1. amorphous multicomponent oxide with In, Ga and Zn cations in a mole ratio of 10:1:1, metal atom (of those within 4 Å) whose 1s level changes most at interstitial H (charge +1): LAK on r2SCAN geometries (remark: such values missed their lab check; a learned potential made the glass) average magnitude of C_Q(⁶⁷Zn) over 5 such Zn sites 23.4 MHz, minimum magnitude of the ⁶⁷Zn quadrupolar coupling constant C_Q over 5 sites where that atom is Zn 13.3 MHz, largest absolute ⁶⁷Zn quadrupole coupling constant C_Q among 5 sites occupied by Zn 36.8 MHz, 1σ width of the distribution of zinc-67 quadrupolar coupling (C_Q) magnitudes over 5 Zn sites 9.3 MHz
2. amorphous multicomponent oxide with In, Ga and Zn cations in a mole ratio of 2:1:2, metal atom (of those within 4 Å) whose 1s level changes most at interstitial H (charge +1): r2SCAN meta-GGA (remark: such values missed their lab check; a learned potential made the glass; some sites aren't minima in HSE06; some sites include a lasting rearrangement of the glass) average magnitude of C_Q(⁶⁷Zn) over 7 such Zn sites 21.3 MHz, minimum magnitude of the ⁶⁷Zn quadrupolar coupling constant C_Q over 7 sites where that atom is Zn 11.7 MHz, largest absolute ⁶⁷Zn quadrupole coupling constant C_Q among 7 sites occupied by Zn 27.4 MHz, 1σ width of the distribution of zinc-67 quadrupolar coupling (C_Q) magnitudes over 7 Zn sites 6.3 MHz
3. a-InGaZnO$_4$ cooled at a rate of 3 × 10¹² K/s, metal with a share of the trapped electrons at an O vacancy holding one H (charge -1; with two electrons trapped on metals): r2SCAN meta-GGA (remark: such values missed their lab check; a learned potential made the glass; most sites may ionize in a larger cell; most sites are probably less stable than at charge +1) average magnitude of C_Q(⁶⁷Zn) over 6 such Zn sites 20.5 MHz, minimum magnitude of the ⁶⁷Zn quadrupolar coupling constant C_Q over 6 sites where that atom is Zn 13.3 MHz, largest absolute ⁶⁷Zn quadrupole coupling constant C_Q among 6 sites occupied by Zn 29.3 MHz, 1σ width of the distribution of zinc-67 quadrupolar coupling (C_Q) magnitudes over 6 Zn sites 6.1 MHz
4. amorphous In-Ga-Zn oxide (In:Ga:Zn = 2:1:1), metal with a share of the trapped electrons at an O vacancy (charge 0): LAK on r2SCAN geometries (remark: such values missed their lab check; a learned potential made the glass; some sites may ionize in a larger cell) average magnitude of C_Q(⁶⁷Zn) over 5 such Zn sites 24.4 MHz, minimum magnitude of the ⁶⁷Zn quadrupolar coupling constant C_Q over 5 sites where that atom is Zn 15.8 MHz, largest absolute ⁶⁷Zn quadrupole coupling constant C_Q among 5 sites occupied by Zn 45.9 MHz, 1σ width of the distribution of zinc-67 quadrupolar coupling (C_Q) magnitudes over 5 Zn sites 12.6 MHz, gallium-71 quadrupolar coupling magnitude C_Q averaged across 16 sites where the atom is gallium 19.2 MHz, minimum magnitude of C_Q(⁷¹Ga) over 16 such Ga sites 10.9 MHz
5. amorphous In-Zn mixed oxide with a molar In-to-Zn ratio of 1:5, metal with a share of the trapped electrons at interstitial H (charge -1; with two electrons trapped on metals): r2SCAN meta-GGA (remark: such values missed their lab check; a learned potential made the glass; most sites may ionize in a larger cell; some sites include a lasting rearrangement of the glass; most sites are probably less stable than at charge +1) average magnitude of C_Q(⁶⁷Zn) over 10 such Zn sites 18.0 MHz, minimum magnitude of the ⁶⁷Zn quadrupolar coupling constant C_Q over 10 sites where that atom is Zn 7.5 MHz, largest absolute ⁶⁷Zn quadrupole coupling constant C_Q among 10 sites occupied by Zn 32.3 MHz, 1σ width of the distribution of zinc-67 quadrupolar coupling (C_Q) magnitudes over 10 Zn sites 8.3 MHz
6. amorphous multicomponent oxide with In, Ga and Zn cations in a mole ratio of 1:3:6, nearest metal to an H on metal at interstitial H (charge -1): HSE06 on r2SCAN geometries (remark: such values missed their lab check; a learned potential made the glass; some sites include a lasting rearrangement of the glass; most sites probably have a lower form) average magnitude of C_Q(⁶⁷Zn) over 9 such Zn sites 17.8 MHz, minimum magnitude of the ⁶⁷Zn quadrupolar coupling constant C_Q over 9 sites where that atom is Zn 11.1 MHz, largest absolute ⁶⁷Zn quadrupole coupling constant C_Q among 9 sites occupied by Zn 28.7 MHz, 1σ width of the distribution of zinc-67 quadrupolar coupling (C_Q) magnitudes over 9 Zn sites 5.4 MHz, gallium-71 quadrupolar coupling magnitude C_Q averaged across 7 sites where the atom is gallium 20.6 MHz, minimum magnitude of C_Q(⁷¹Ga) over 7 such Ga sites 13.9 MHz
7. amorphous In-Zn oxide (In:Zn = 1:1), metal atom (of those within 4 Å) whose 1s level changes most at an O vacancy (charge +2): LAK on r2SCAN geometries (remark: such values missed their lab check; a learned potential made the glass; some sites include a lasting rearrangement of the glass) average magnitude of C_Q(⁶⁷Zn) over 9 such Zn sites 37.2 MHz, minimum magnitude of the ⁶⁷Zn quadrupolar coupling constant C_Q over 9 sites where that atom is Zn 10.3 MHz, largest absolute ⁶⁷Zn quadrupole coupling constant C_Q among 9 sites occupied by Zn 55.6 MHz, 1σ width of the distribution of zinc-67 quadrupolar coupling (C_Q) magnitudes over 9 Zn sites 17.8 MHz, size of the quadrupole coupling C_Q of ⁶⁷Zn (mean over the 3 sites where it's bonded to 3 O) 54.7 MHz, size of the quadrupole coupling C_Q of ⁶⁷Zn (mean over the 6 sites where it's bonded to 4 O) 28.5 MHz
8. amorphous In-Zn mixed oxide with a molar In-to-Zn ratio of 1:3, nearest metal to an H on metal at an O vacancy holding one H (charge +1): LAK on r2SCAN geometries (remark: such values missed their lab check; a learned potential made the glass; some sites aren't minima in HSE06; some sites include a lasting rearrangement of the glass) average magnitude of C_Q(⁶⁷Zn) over 12 such Zn sites 18.3 MHz, minimum magnitude of the ⁶⁷Zn quadrupolar coupling constant C_Q over 12 sites where that atom is Zn 9.5 MHz, largest absolute ⁶⁷Zn quadrupole coupling constant C_Q among 12 sites occupied by Zn 39.3 MHz, 1σ width of the distribution of zinc-67 quadrupolar coupling (C_Q) magnitudes over 12 Zn sites 7.8 MHz
9. amorphous multicomponent oxide with In, Ga and Zn cations in a mole ratio of 5:1:3, nearest metal to an H on metal at interstitial H (charge -1): r2SCAN meta-GGA (remark: such values missed their lab check; a learned potential made the glass; some sites include a lasting rearrangement of the glass; most sites probably have a lower form) average magnitude of C_Q(⁶⁷Zn) over 7 such Zn sites 18.8 MHz, minimum magnitude of the ⁶⁷Zn quadrupolar coupling constant C_Q over 7 sites where that atom is Zn 8.2 MHz, largest absolute ⁶⁷Zn quadrupole coupling constant C_Q among 7 sites occupied by Zn 32.3 MHz, 1σ width of the distribution of zinc-67 quadrupolar coupling (C_Q) magnitudes over 7 Zn sites 8.4 MHz, size of the quadrupole coupling C_Q of ⁶⁷Zn (mean over the 3 sites where it's bonded to 3 O and 1 H) 15.1 MHz, size of the quadrupole coupling C_Q of ⁶⁷Zn (mean over the 4 sites where it's bonded to 4 O and 1 H) 21.5 MHz
10. amorphous In-Ga-Zn oxide (In:Ga:Zn = 1:1:4), metal with a share of the trapped electrons at an O vacancy holding one H (charge -1; with two electrons trapped on metals): LAK on r2SCAN geometries (remark: such values missed their lab check; a learned potential made the glass; most sites may ionize in a larger cell; some sites include a lasting rearrangement of the glass; most sites are probably less stable than at charge +1) average magnitude of C_Q(⁶⁷Zn) over 10 such Zn sites 26.8 MHz, minimum magnitude of the ⁶⁷Zn quadrupolar coupling constant C_Q over 10 sites where that atom is Zn 12.3 MHz, largest absolute ⁶⁷Zn quadrupole coupling constant C_Q among 10 sites occupied by Zn 44.6 MHz, 1σ width of the distribution of zinc-67 quadrupolar coupling (C_Q) magnitudes over 10 Zn sites 13.2 MHz, size of the quadrupole coupling C_Q of ⁶⁷Zn (mean over the 3 sites where it's bonded to 2 O) 41.3 MHz, size of the quadrupole coupling C_Q of ⁶⁷Zn (mean over the 6 sites where it's bonded to 3 O) 21.1 MHz
11. amorphous multicomponent oxide with In, Ga and Zn cations in a mole ratio of 4:2:3, nearest metal to an H on metal at an O vacancy holding one H (charge -1; with two electrons trapped on metals): r2SCAN meta-GGA (remark: such values missed their lab check; a learned potential made the glass; most sites may ionize in a larger cell; most sites are probably less stable than at charge +1) average magnitude of C_Q(⁶⁷Zn) over 5 such Zn sites 20.5 MHz, minimum magnitude of the ⁶⁷Zn quadrupolar coupling constant C_Q over 5 sites where that atom is Zn 15.0 MHz, largest absolute ⁶⁷Zn quadrupole coupling constant C_Q among 5 sites occupied by Zn 25.6 MHz, 1σ width of the distribution of zinc-67 quadrupolar coupling (C_Q) magnitudes over 5 Zn sites 4.6 MHz
12. amorphous In-Ga-Zn oxide (In:Ga:Zn = 1:1:2), metal with a share of the trapped electrons at interstitial H (charge -1; with two electrons trapped on metals): HSE06 on r2SCAN geometries (remark: such values missed their lab check; a learned potential made the glass; some sites may ionize in a larger cell; some sites include a lasting rearrangement of the glass; most sites are probably less stable than at charge +1) average magnitude of C_Q(⁶⁷Zn) over 8 such Zn sites 21.7 MHz, minimum magnitude of the ⁶⁷Zn quadrupolar coupling constant C_Q over 8 sites where that atom is Zn 12.4 MHz, largest absolute ⁶⁷Zn quadrupole coupling constant C_Q among 8 sites occupied by Zn 30.8 MHz, 1σ width of the distribution of zinc-67 quadrupolar coupling (C_Q) magnitudes over 8 Zn sites 5.8 MHz
13. amorphous Ga-Zn mixed oxide with a molar Ga-to-Zn ratio of 1:2, metal atom (of those within 4 Å) whose 1s level changes most at an O vacancy (charge +2): LAK on r2SCAN geometries (remark: such values missed their lab check; a learned potential made the glass; some sites include a lasting rearrangement of the glass) average magnitude of C_Q(⁶⁷Zn) over 6 such Zn sites 37.4 MHz, minimum magnitude of the ⁶⁷Zn quadrupolar coupling constant C_Q over 6 sites where that atom is Zn 18.9 MHz, largest absolute ⁶⁷Zn quadrupole coupling constant C_Q among 6 sites occupied by Zn 55.2 MHz, 1σ width of the distribution of zinc-67 quadrupolar coupling (C_Q) magnitudes over 6 Zn sites 15.7 MHz
14. amorphous multicomponent oxide with In, Ga and Zn cations in a mole ratio of 2:2:1, nearest metal to an H on metal at interstitial H (charge -1): LAK on r2SCAN geometries (remark: such values missed their lab check; a learned potential made the glass; some sites include a lasting rearrangement of the glass; most sites probably have a lower form) average magnitude of C_Q(⁶⁷Zn) over 7 such Zn sites 22.3 MHz, minimum magnitude of the ⁶⁷Zn quadrupolar coupling constant C_Q over 7 sites where that atom is Zn 10.7 MHz, largest absolute ⁶⁷Zn quadrupole coupling constant C_Q among 7 sites occupied by Zn 54.8 MHz, 1σ width of the distribution of zinc-67 quadrupolar coupling (C_Q) magnitudes over 7 Zn sites 15.3 MHz, gallium-71 quadrupolar coupling magnitude C_Q averaged across 10 sites where the atom is gallium 18.3 MHz, minimum magnitude of C_Q(⁷¹Ga) over 10 such Ga sites 10.8 MHz
15. amorphous Ga-Zn oxide (Ga:Zn = 1:1), nearest metal to an H on metal at an O vacancy holding one H (charge +1): HSE06 on r2SCAN geometries (remark: such values missed their lab check; a learned potential made the glass; some sites include a lasting rearrangement of the glass) average magnitude of C_Q(⁶⁷Zn) over 4 such Zn sites 16.9 MHz, minimum magnitude of the ⁶⁷Zn quadrupolar coupling constant C_Q over 4 sites where that atom is Zn 8.5 MHz, largest absolute ⁶⁷Zn quadrupole coupling constant C_Q among 4 sites occupied by Zn 23.6 MHz, 1σ width of the distribution of zinc-67 quadrupolar coupling (C_Q) magnitudes over 4 Zn sites 6.2 MHz
16. amorphous Ga-Zn mixed oxide with a molar Ga-to-Zn ratio of 1:5, nearest metal to an H on metal at interstitial H (charge -1): r2SCAN meta-GGA (remark: such values missed their lab check; a learned potential made the glass; some sites include a lasting rearrangement of the glass; most sites probably have a lower form) average magnitude of C_Q(⁶⁷Zn) over 7 such Zn sites 20.3 MHz, minimum magnitude of the ⁶⁷Zn quadrupolar coupling constant C_Q over 7 sites where that atom is Zn 10.1 MHz, largest absolute ⁶⁷Zn quadrupole coupling constant C_Q among 7 sites occupied by Zn 34.0 MHz, 1σ width of the distribution of zinc-67 quadrupolar coupling (C_Q) magnitudes over 7 Zn sites 7.5 MHz